Simulation summary

- CuAm2(SO4)2(TeO3)2 (space group P-1): r²SCAN+U ⟨V_Bader⟩(Cu) 9.0 Å3, ⟨V_Bader⟩(Am) 17.5 Å3, ⟨V_Bader⟩(Te) 18.3 Å3, ⟨V_Bader⟩(S) 3.6 Å3, ⟨V_Bader⟩(O) 14.9 Å3
- MnO₈RuSr₄ (space group P4/mmm, #123): r²SCAN+U PDOS(EF) of strontium 4d orbitals per eV per atom of Sr 0.011, PDOS(EF) of manganese 3d orbitals per eV per atom of Mn 0.15, PDOS(EF) of ruthenium 4d orbitals per eV per atom of Ru 0.86, PDOS(EF) of oxygen 2p orbitals per eV per atom of O 0.067
- Bi₂NiOsZr₂ (space group I-42d, #122): r²SCAN per-atom electron population of the occupied Zr(4d) states 3.1, centroid of the occupied Zr 4d PDOS (E_VBM = 0) -2.02 eV, per-atom electron population of the occupied Ni(3d) states 8.9, centroid of the occupied Ni 3d PDOS (E_VBM = 0) -2.04 eV, per-atom electron population of the occupied Os(5d) states 7.3, centroid of the occupied Os 5d PDOS (E_VBM = 0) -1.98 eV
- CrO₆SbSn (space group P-31c, #163): r²SCAN+U O quadrupolar coupling constant CQ (absolute value) 6.79 MHz, highest NQR transition frequency for O 1.89 MHz